Computed values

formula; space group; measured; theory; E_form [eV atom⁻¹]
Ruddlesden-Popper Sr2ZrO4; I4/mmm; -; r2SCAN; -3.4
Y4Zr3O12; P-1; -; r2SCAN; -3.8
Ni2GaAs; P2_1/c; -; r2SCAN; -0.3
Ta2NbOs; Fm-3m; -; r2SCAN; -0.4
BaCu2V2O8; I-42d; -; r²SCAN+U; -2.1
AlTiNbO6; P4_2nm; -; r2SCAN; -3.1
Ca5Si2N6; C2/c; -; r²SCANh; -1.3
CuAl8; I4/mmm; -; r2SCAN; 0.0
wurtzite BeSe; P6_3mc; -; r2SCAN; -0.9
GaV3O9; Cc; -; r²SCAN+U+rVV10; -2.2
wolframite-type MnMoO4; P2/c; MnMoO4 (C2/m): formation enthalpy -290.7 kcal/mol (298 K); HSE06; -2.0
Ag2HgGeSe4; I-42m; -; r²SCAN+rVV10; -0.2